Computed values

formula & symmetry & system & theory & remark & static ε$_{r}$ & expt. \\
\hline
barium titanate (BaTiO$_{3}$) & Amm2 & +1% biaxial strain in the (100) plane & GGA-PBEsol & - & 96.9 & unstrained BaTiO3 (orthorhombic perovskite, Amm2): static permittivity 800 (213 to 268 K, approximate, below 100 MHz) \\
Sn2SiGeO8 & Immm & +1% biaxial strain in the (001) plane & GGA-PBE & doubtful & 15.0 & - \\
BaCd2P2 & P-3m1 & +1% biaxial strain in the (11-20) plane, other dimensions held & GGA-PBE & doubtful & 25.2 & - \\
zinc-blende aluminum arsenide & F-43m & -1% uniaxial strain along [111] & GGA-PBE & - & 11.5 & unstrained AlAs (zincblende, F-43m): static permittivity 10.1 (300 K) \\
zirconia (ZrO$_{2}$) & P4$_{2}$/nmc & -0.75% uniaxial strain along [110] & GGA-PBEsol & - & 47.0 & unstrained ZrO2 (tetragonal, P42/nmc): static permittivity 26 (ceramic, 298 K, at 100 kHz) \\
Ga$_{2}$AlP$_{2}$As & P3m1 & - & GGA-PBE & doubtful & 12.9 & - \\
calcite (calcium carbonate) & - & - & GGA-PBE & - & 8.5 & static permittivity 8 (calcite, typical rounded value, at MHz to GHz) \\
CuZn2GaS4 & I-42m & +1% uniaxial strain along [001] & GGA-PBEsol & doubtful & 9.9 & - \\
rock-salt calcium sulfide & Fm-3m & +2% uniaxial strain along [001] & GGA-PBE & - & 12.7 & unstrained CaS (Fm-3m): static permittivity 9.3 \\
Cs$_{2}$AgYCl$_{6}$ & Fm-3m & - & GGA-PBEsol & - & 11.5 & - \\
zinc-blende ZnS & F-43m & - & GGA-PBEsol & - & 9.0 & static permittivity 8.6 (β, 300 K) \\
YLuO$_{3}$ & P3m1 & +2.4% biaxial strain in the (0001) plane & GGA-PBE & - & 24.1 & - \\